First-principles data

When Sr₂ZnO₂BrCl (I4mm, #107) is calculated with r2SCAN, the energy spacing of the two uppermost valence bands is 1.47 eV.
We ran r2SCAN+rVV10 on C₁₄H₁₄Cl₄O (P-1, #2) and found that its energy spacing of the two uppermost valence bands is 0.12 eV.
When KScGeS4 (P21/m) is calculated with r2SCAN+rVV10, the energy spacing of the two uppermost valence bands is 0.34 eV.
When TlC₄O₂F₂ (P-1, #2) is calculated with r2SCAN, the energy spacing of the two uppermost valence bands is 0.02 eV.